Simulation summary

Compound; Space group; Functional; Remark; Magnetic moment [Bohr magnetons per atom]
Hf6C2N5; P-3m1, #164; r2SCAN; -; 0.0
TlCuZn12S14; P1, #1; r²SCANh; -; 0.0
La3Pd3Sn2; Cmcm, #63; r2SCAN; the magnetic order is undecided; 0.1
W7Tc5Zn2Si22; Cmmm, #65; PBEsol; -; 0.0
HfRh6Ga5; Cmmm, #65; r2SCAN; -; 0.0
PdSnTe; P213; r2SCAN; -; 0.0
HfRh; Pmma, #51; r2SCAN; -; 0.0
KNa3Nb2SbAsO12; C2/m; r2SCAN; -; 0.0